1. LiNOZr (Pmmn): PET-OMAD-S (machine-learned potential) (remark: without LO-TO splitting) highest-frequency Γ mode without LO–TO splitting 598 1/cm
2. Ba2IrZnS6 (Fm-3m): MACE-MPA-0 (machine-learned potential) minimum optical phonon frequency ω_min at the Γ point (imaginary modes negative) -97.41 1/cm
3. ReSe2Te4W2 (P3m1): MS-PBEl (remark: doubtful) near-EF spin polarization 2.99 %, largest single-site spin moment (m_max) 0.165 μB
4. Cr5V (Cmmm): PET-OMat-S (machine-learned potential) G_VRH 100.7 GPa, Young's modulus (Voigt–Reuss–Hill average) 261.5 GPa, Poisson's ratio (Hill) 0.299, longitudinal wave velocity of the polycrystalline aggregate 6.935 km/s, transverse elastic wave velocity in the polycrystal 3.715 km/s, Debye temperature (elastic) 542.6 K